crystal, symmetry, system, method, remark, result
Ti2FeCoSb2, "R3m, no. 160", -, DFT-PBEsol, -, elastic stiffness coefficient c13 116.2 GPa; elastic stiffness coefficient c33 214.5 GPa; elastic stiffness coefficient c44 72.04 GPa; maximum local spin moment 0.751 Bohr magnetons; Hill-averaged Poisson ratio 0.322; polycrystalline P-wave velocity 5.510 km s⁻¹
Ir3Rh, "P63/mmc, no. 194", "(0001) surface plane, 6.6 Å film", HSEsol, doubtful: it includes the strain energy of another functional's geometry, γ_surf 2.99 J/m2
Cr3Si4, "I4/mmm, no. 139", "(110) surface plane, 8.5 Å film", mBEEF, -, workfunction 4.47 eV
Mo3Pt2N, "P4132, no. 213", "(001) surface plane, 6.8 Å film", HISS, doubtful: it includes the strain energy of another functional's geometry, γ_surf 3.04 J/m2
Tl2Au4S3, "Pmmn, no. 59", "Cd_Au (site 2 of 2), 1 in 16", DFT-r2SCAN, -, ΔE_sub 0.48 eV
Ta6Mo5Co, "Immm, no. 71", -, DFT-r2SCAN, -, N(E) within ~0.4 eV of EF 0.580 states/eV per atom
NbCoCuIn, "F-43m, no. 216", -, SCAN+rVV10, doubtful: it includes the strain energy of another functional's geometry, ΔHf -0.04 eV/atom
Nb3Si2, "P4/mbm, no. 127", "Pb_Si, 1 in 12", DFT-HSE06, -, N(E) within ~0.4 eV of EF 0.439 states/eV per atom